{"formula": "YAu3Ga2", "sg": "P-1", "case": "neutral Ga vacancy (next to 5 Au), 24-atom cell", "xc": "DFT-PBEsol", "D(E) averaged from about 0.4 eV below to about 0.4 eV above EF [states/eV per atom]": 0.403}
{"formula": "Ti2InN", "sg": "R-3m", "case": "Al_In center, substitution level 1/7", "xc": "DFT-PBEsol", "D(E) averaged from about 0.4 eV below to about 0.4 eV above EF [states/eV per atom]": 0.555}
{"formula": "Sn3Si11C2", "sg": "P3m1", "case": "P substituting for Si (site 10 of 11), 9.09% P", "xc": "DFT-PBEsol", "D(E) averaged from about 0.4 eV below to about 0.4 eV above EF [states/eV per atom]": 0.230}
{"formula": "BaOs4Sb12 skutterudite", "case": "Xe_i× center, cell size N_atoms = 34", "xc": "BEEF-vdW", "remark": "doubtful: the cell, or its vacuum, may be too small for this result", "D(E) averaged from about 0.4 eV below to about 0.4 eV above EF [states/eV per atom]": 0.348}
{"formula": "Ti2Nb2GaC3", "sg": "P63/mmc", "case": "Zr substituting for Ti, 25% Zr", "xc": "BEEF-vdW", "D(E) averaged from about 0.4 eV below to about 0.4 eV above EF [states/eV per atom]": 0.455}
{"formula": "4Hb-TaS2", "case": "Ge_Ta center (site 1 of 2), substitution level 1/12", "xc": "HSE06+D3(BJ)", "D(E) averaged from about 0.4 eV below to about 0.4 eV above EF [states/eV per atom]": 0.385}
{"formula": "ScRh2CoB", "sg": "P4/mmm", "xc": "hybrid DFT (HSE06)", "D(E) averaged from about 0.4 eV below to about 0.4 eV above EF [states/eV per atom]": 0.286, "spin polarization near the Fermi level [%]": -23.32, "largest local magnetic moment (spin contribution) [μ_B]": 1.766}
{"formula": "FeAlGe", "sg": "P42/mmc", "case": "Ga substituting for Al, 12.5% Ga", "xc": "hybrid DFT (HSE06)", "D(E) averaged from about 0.4 eV below to about 0.4 eV above EF [states/eV per atom]": 0.384}
{"formula": "Ta3Sn", "sg": "Pm-3n", "case": "Cu substituting for Ta, 1 in 24", "xc": "hybrid DFT (HSE06)", "D(E) averaged from about 0.4 eV below to about 0.4 eV above EF [states/eV per atom]": 0.624}
{"formula": "Hf2TaAlC3", "sg": "R3m", "case": "neutral Al vacancy, 28-atom cell", "xc": "DFT (r2SCAN)", "D(E) averaged from about 0.4 eV below to about 0.4 eV above EF [states/eV per atom]": 0.306}
{"formula": "CrFe2GaC", "sg": "P4/mmm", "case": "V_Cr× center, cell size N_atoms = 30", "xc": "DFT (r2SCAN)", "D(E) averaged from about 0.4 eV below to about 0.4 eV above EF [states/eV per atom]": 0.649, "spin polarization near the Fermi level [%]": -32.33, "net magnetic moment of the simulation cell (spin only) [μ_B]": 37.29, "largest local magnetic moment (spin contribution) [μ_B]": 2.297}
{"formula": "Li2Ga22Ge3", "sg": "P1", "case": "dopants close together", "xc": "DFT-PBEsol", "remark": "doubtful", "D(E) averaged from about 0.4 eV below to about 0.4 eV above EF [states/eV per atom]": 0.338}
{"formula": "FeNiMn12Pd2", "sg": "Amm2", "xc": "DFT (r2SCAN)", "D(E) averaged from about 0.4 eV below to about 0.4 eV above EF [states/eV per atom]": 0.930, "spin polarization near the Fermi level [%]": 11.24, "largest local magnetic moment (spin contribution) [μ_B]": 3.345}
{"formula": "V15Al", "sg": "Pm-3m", "case": "B_i× center, cell size N_atoms = 32", "xc": "DFT-PBEsol", "D(E) averaged from about 0.4 eV below to about 0.4 eV above EF [states/eV per atom]": 1.237}
{"formula": "AuInSn", "sg": "Cm", "case": "Cd substituting for In (site 2 of 4), 1 in 12", "xc": "HISS", "D(E) averaged from about 0.4 eV below to about 0.4 eV above EF [states/eV per atom]": 0.303}
{"formula": "Cu6InSi", "sg": "Pmm2", "case": "Si_Cu× center (site 4 of 4), cell size N_atoms = 32", "xc": "hybrid DFT (HSE06)", "D(E) averaged from about 0.4 eV below to about 0.4 eV above EF [states/eV per atom]": 0.207}
{"formula": "Co6SiGe2", "sg": "P-62m", "case": "As substituting for Ge, 1 in 6", "xc": "DFT (r2SCAN)", "D(E) averaged from about 0.4 eV below to about 0.4 eV above EF [states/eV per atom]": 0.845, "spin polarization near the Fermi level [%]": -69.99, "net magnetic moment of the simulation cell (spin only) [μ_B]": 21.15, "largest local magnetic moment (spin contribution) [μ_B]": 1.356}
{"formula": "Sb2AsS2", "sg": "C2/m", "case": "Na_Sb center (5-fold site), substitution level 1/12", "xc": "rVV10", "D(E) averaged from about 0.4 eV below to about 0.4 eV above EF [states/eV per atom]": 0.369}
{"formula": "SnGe5", "sg": "P-3m1", "case": "V_Ge× center (site 3 of 5), cell size N_atoms = 36", "xc": "DFT-PBEsol", "remark": "doubtful", "D(E) averaged from about 0.4 eV below to about 0.4 eV above EF [states/eV per atom]": 0.226}
{"formula": "Ta4AuSiC2", "sg": "P-6m2", "xc": "DFT-PBEsol", "D(E) averaged from about 0.4 eV below to about 0.4 eV above EF [states/eV per atom]": 0.435}
{"formula": "HfSnS2Te2", "sg": "P3m1", "case": "Te_S× center (site 1 of 4), cell size N_atoms = 36", "xc": "rVV10", "D(E) averaged from about 0.4 eV below to about 0.4 eV above EF [states/eV per atom]": 0.357}
{"formula": "rutile IrO2", "case": "C_O center, 6.25% C doping", "xc": "rMS-RPBEl", "D(E) averaged from about 0.4 eV below to about 0.4 eV above EF [states/eV per atom]": 0.449}
{"formula": "Ta3Pd", "sg": "Pm-3n", "case": "Zn_Pd center, substitution level 1/8", "xc": "DFT (r2SCAN)", "D(E) averaged from about 0.4 eV below to about 0.4 eV above EF [states/eV per atom]": 0.897}
{"formula": "Sc2Ni6Ge", "sg": "C2/m", "xc": "DFT (LDA)", "D(E) averaged from about 0.4 eV below to about 0.4 eV above EF [states/eV per atom]": 0.716}